First-principles data

* amorphous HfO2 with 6.7 OH per nm², H2O adsorbed on a full inhibitor layer of 1-octanethiol (bound by OctSH + OH* → C8H17S* + H2O; 4.2 per nm²), 1.19 nm² cell: transition-state theory on optB88-vdW//r²SCAN+rVV10 (remark: r2SCAN+rVV10 missed its lab check on layers' densities and losses; one patch of a glass that a learned potential made) Arrhenius activation energy for molecular desorption (250 °C) 0.96 eV, log10 k_des (k_des in s⁻¹) for desorption of the intact molecule at 150 °C 5.2, log10 k_des (k_des in s⁻¹) for desorption of the intact molecule at 250 °C 7.4, log10 k_des (k_des in s⁻¹) for desorption of the intact molecule at 350 °C 8.9, log10 k_des (k_des in s⁻¹) for desorption of the intact molecule at 450 °C 9.9